First-principles data

We ran DFT-r2SCAN on Si2BAs [R3m] and found that its volume is 16.9 Å3/atom.
When Ti3Ni13 [P-6m2] is calculated with DFT-r2SCAN, the volume is 11.2 Å3/atom.